Sr2SiF8 (C2/m) by DFT-LDA => frequency of the lowest Γ-point optical mode (negative values denote imaginary frequencies) 61.44 1/cm
trigonal KRhTe2 (P-3m1, trigonal) by r²SCAN => frequency of the lowest Γ-point optical mode (negative values denote imaginary frequencies) 92.43 1/cm